First-principles data

At the GGA-PBEsol level, rhombohedral strontium carbide SrC6 (R-3m, No. 166) shows a c33 of 114.5 GPa, a c44 of 18.06 GPa and a νH of 0.234.
According to r²SCAN, orthorhombic ordered BaSe0.8Te0.2 (Immm, No. 71) has a lowest optical-branch frequency at the BZ center (negative for an imaginary mode) of 46.48 1/cm, a directionally averaged lattice thermal conductivity κL at 300 K of 4.194 W/(m·K) and an isotopically pure lattice thermal conductivity κ_pure at 300 K, averaged over x, y and z of 4.251 W/(m·K).